First-principles data

compound  case  functional  remark  mean number of Ni neighbours of Ni  mean number of Ti neighbours of Ni  mean number of Ni neighbours of Ti  mean number of Ti neighbours of Ti
amorphous-phase Ti60Ni40  ISPIN = 1, neighbour if d_ij < r_i + r_j + 0.45 Å (covalent radii)  r2SCAN  a learned potential made the glass  2.85  8.04  5.36  8.82